DFT results

We ran DFT-PBEsol on Ru2Al3Ga (C2) and found that its bulk modulus is 181 GPa.
We ran MACE-MPA-0 (machine-learned potential) on MnAu2Sn (Fm-3m) (uniaxially strained by +1.5% along [111]) and found that its energy difference ΔE with respect to the unstrained lattice is 0.511 meV/atom and its uniaxial normal stress (compression negative) is 0.531 GPa.
We ran MGGAC on CsCuC2 (P4/mmm) (with the lattice vectors of RbCuC2) (remark: doubtful) and found that its orientationally averaged effective hole mass (harmonic average) is 0.799 m₀.
We ran PET-OMat-S (machine-learned potential) on Ta3Co3Cu4 (P3m1) and found that its C44 is 44.62 GPa and its ν_VRH is 0.419.
When Tl2MgH4 (I4/mmm) is calculated with AM05 (remark: doubtful: the cell is unstable against strain in DFT), the C11 is 46.81 GPa, the C12 is 12.26 GPa, the C13 is 6.56 GPa, the C33 is 34.90 GPa and the C44 is -15.81 GPa.
When Ti4Rh4Sb3As (P-43m) is calculated with DFT-HSE06, the theoretical lowest direct bandgap is 1.553 eV and the median ħω of optical transitions is 4.133 eV.
When C18H10Cl2Sb2 (P21/c) is calculated with r2SCAN+D3(BJ), the theoretical lowest direct bandgap is 2.795 eV.
When Sc3Cu2Cd (P4/mmm) is calculated with DFT-HSE06, the frequency of the lowest Γ-point optical mode (negative values denote imaginary frequencies) is 88.60 1/cm.
We ran DFT-PBEsol on Ca3In2As4 (C2/m) and found that its volume per atom is 24.7 Å³ per atom.
We ran DFT-r2SCAN on Ti2AuAg (Pmma) and found that its cell length a is 4.643 angstrom, its b-axis length is 4.643 angstrom, its unit-cell edge length c is 6.247 angstrom, its calculated density is 9.879 g/cm³, its average nearest-neighbor distance is 2.730 angstrom and its minimum nearest-neighbour distance for Au is 2.714 angstrom.
When KCd2InS4 (I-42m) is calculated with DFT-PBEsol, the E_f is -0.71 eV per atom.
We ran r2SCAN-L on YbPd3B2 (P6/mmm) and found that its N(E) within ~0.2 eV of EF is 0.393 states/eV per atom.
We ran DFT-PBEsol on Fe6GaTl (P4/mmm) (biaxially strained by -0.75% in the (001) plane) and found that its cell length a is 3.715 angstrom, its unit-cell edge length c is 7.295 angstrom, its calculated density is 10.05 g/cm³, its average nearest-neighbor distance is 2.548 angstrom, its shortest bond length from Tl to its first coordination sphere is 2.627 angstrom and its largest Tl–ligand distance in the first coordination shell is 2.687 angstrom.
When VNbCN (C2/m) (P = 3 GPa) is calculated with DFT (LDA), the N(E) within ~0.2 eV of EF is 0.392 states/eV per atom.
When RuNi3Cu4 (P-4m2) is calculated with DFT-PBEsol, the E_f is 0.15 eV per atom.
When MgZnSc4Se8 (F-43m) (+0.5% biaxial strain in the (001) plane) is calculated with MACE-MPA-0 (machine-learned potential), the energy difference ΔE with respect to the unstrained lattice is 0.252 meV/atom and the half-trace of the in-plane stress tensor (compression negative) is 0.323 GPa.